Calculated properties

[ωB97M-V/SMD//B3LYP-D4] Ti-O bond breaking by HF2⁻(aq) in TiO2 modeled as a Ti(OH)F2-OTi(OH)3 cluster, microsolvated by 3 additional H2O, etchant at 1 M, associative route (new group binds the metal first), not the lowest identified (remark: this method missed its lab check; the metal has fewer neighbors than in many solids, so may react far more easily than its film; the metal may hold too few waters; ωB97M-V's barriers on metals are below measured ones; forms with a further bridge, which can be much lower, were left out): Gibbs energy barrier at 25 °C (largest rise from the reactants or any minimum reached first) = 65.3 kJ/mol
[LC-ωPBE-D3(BJ)/SMD//B3LYP-D4] Si–O bond rupture on acid hydrolysis of Si(OH)3-OH with H3O⁺ in aqueous medium, with 4 extra explicit water molecules and 1 M etchant, via an associative route other than the lowest route identified (remark: this method missed its lab check; probably too high, as the hydronium must stay beside the bond): Gibbs energy barrier at 25 °C (largest rise from the reactants or any minimum reached first) = 77.3 kJ/mol
[LC-ωPBE-D3(BJ)/SMD//B3LYP-D4] Si-H bond cleavage in SiH(CH3)2-H, a cluster model of H-rich SiC or SiCO, by aqueous OH⁻, associative attack at 1 molar etchant, with 3 more water molecules included explicitly (remark: this method missed its lab check): Gibbs energy barrier at 25 °C (largest rise from the reactants or any minimum reached first) = 83.2 kJ/mol, log10 of the Eyring rate per bond in s⁻¹ (25 °C, 1 mol/L of etchant) = -1.8
[PBE0-D3(BJ)/SMD//B3LYP-D4] the aqueous oxidation of the Si-Ge bond of SiH2(OH)-GeH3 (a cluster model of SiGe) by H2O2 with F⁻, 3 further explicit waters, etchant at 1 mol/L, its parts already together, multistep oxidation (remark: this method missed its lab check; ωB97M-V's barriers for Ge and SiGe are far above those from measured etch rates): Gibbs energy barrier at 25 °C (largest rise from the reactants or any minimum reached first) = 52.1 kJ/mol, log10 of the Eyring rate per bond in s⁻¹ (25 °C, 1 mol/L of preassociated etchant) = 3.7
[PBE0-D3(BJ)/SMD//B3LYP-D4] attack of two HF on the Si-C bond of Si(OH)2F-CH2SiH3 (cluster model for SiC or SiCO) in water, microsolvated by 3 additional H2O, c(preassociated etchant) = 1 mol/L, associative path (remark: this method missed its lab check; B3LYP-D4 and ωB97M-V disagree, so the saddle may be misplaced): Gibbs energy barrier at 25 °C (largest rise from the reactants or any minimum reached first) = 143.8 kJ/mol, log10 of the Eyring rate per bond in s⁻¹ (25 °C, 1 mol/L of preassociated etchant) = -12.4
[ωB97M-V/C-PCM//B3LYP-D4] acidic Mo–O hydrolysis (cluster: MoO2(OH)-OMoO2OH, model for: MoO3, etchant: aq. H3O⁺), hydrolysis reaction, 2 additional explicit waters, etchant concentration 1 mol/L (remark: this method missed its lab check; the metal has fewer neighbors than in many solids, so may react far more easily than its film; the metal may hold too few waters; ωB97M-V's barriers on metals are below measured ones; forms with a further bridge, which can be much lower, were left out): Gibbs energy barrier at 25 °C (largest rise from the reactants or any minimum reached first) = 33.1 kJ/mol, log10 of the Eyring rate per bond in s⁻¹ (25 °C, 1 mol/L of etchant) = 7.0
[r2SCAN-D4/SMD//B3LYP-D4] HF2⁻ cleavage of the Si–H bond of SiH2(NH2)–H in water, a hydrogen-rich nitride or polysilazane cluster model, associative attack at 1 molar etchant, with 3 more water molecules included explicitly (remark: this method missed its lab check; probably overstates the barrier, as another protonated group would leave first): Gibbs energy barrier at 25 °C (largest rise from the reactants or any minimum reached first) = 57.0 kJ/mol, log10 of the Eyring rate per bond in s⁻¹ (25 °C, 1 mol/L of etchant) = 2.8
[PBE0-D3(BJ)/SMD//B3LYP-D4] W-O bond breaking by OH⁻(aq) in WO3 modeled as a WO2(OH)-OWO2OH cluster, hydrolysis reaction, 2 additional explicit waters, etchant concentration 1 mol/L (remark: this method missed its lab check; rough, as its top isn't a saddle; the metal has fewer neighbors than in many solids, so may react far more easily than its film; the metal may hold too few waters; ωB97M-V's barriers on metals are below measured ones; forms with a further bridge, which can be much lower, were left out): Gibbs energy barrier at 25 °C (largest rise from the reactants or any minimum reached first) = 28.8 kJ/mol, log10 of the Eyring rate per bond in s⁻¹ (25 °C, 1 mol/L of etchant) = 7.8
[ωB97M-V/SMD//B3LYP-D4] reaction of HF2⁻ with Si(OH)2-O in the Si(OH)2O(SiH2O)4 ring (cluster model of SiO2) in aqueous solution, breaking the Si-O bond, associative attack at 1 molar etchant, with 3 more water molecules included explicitly (remark: this method missed its lab check; rough, as its top isn't a saddle): Gibbs energy barrier at 25 °C (largest rise from the reactants or any minimum reached first) = 38.7 kJ/mol, log10 of the Eyring rate per bond in s⁻¹ (25 °C, 1 mol/L of etchant) = 6.0, log10 of the second-order Eyring rate constant per bond in L mol⁻¹ s⁻¹ (25 °C, dilute limit) = 6.0
[ωB97M-V/SMD//B3LYP-D4] acidic Si–O hydrolysis (cluster: SiF3-OSi(OH)3, model for: SiO2, etchant: aq. H3O⁺), associative attack at 1 molar etchant, with 6 more water molecules included explicitly (remark: this method missed its lab check; probably too high, as the hydronium must stay beside the bond): Gibbs energy barrier at 25 °C (largest rise from the reactants or any minimum reached first) = 45.1 kJ/mol, log10 of the Eyring rate per bond in s⁻¹ (25 °C, 1 mol/L of etchant) = 4.9, log10 of the second-order Eyring rate constant per bond in L mol⁻¹ s⁻¹ (25 °C, dilute limit) = 4.9
[r2SCAN-D4/SMD//B3LYP-D4] SiF3-N(SiH3)2 + H3O⁺ acid hydrolysis reaction in water (Si–N cleavage, silicon nitride cluster model), associative attack at 1 molar etchant, with 6 more water molecules included explicitly (remark: this method missed its lab check; probably too high, as the hydronium must stay beside the bond; ωB97M-V's Si-N barriers are far below those from measured etch rates): Gibbs energy barrier at 25 °C (largest rise from the reactants or any minimum reached first) = 37.5 kJ/mol, log10 of the Eyring rate per bond in s⁻¹ (25 °C, 1 mol/L of etchant) = 6.2
[r2SCAN-D4/SMD//B3LYP-D4] Ga-N bond breaking by F⁻(aq) in GaN modeled as a Ga(OH)F(H2O)-NHGa(OH)2(H2O) cluster, 3 extra explicit H2O, [etchant] = 1 M, incoming ligand coordinates to the metal first (remark: this method missed its lab check; the metal has fewer neighbors than in many solids, so may react far more easily than its film; the metal may hold too few waters; ωB97M-V's barriers on metals are below measured ones; forms with a further bridge, which can be much lower, were left out): Gibbs energy barrier at 25 °C (largest rise from the reactants or any minimum reached first) = 51.5 kJ/mol, log10 of the Eyring rate per bond in s⁻¹ (25 °C, 1 mol/L of etchant) = 3.8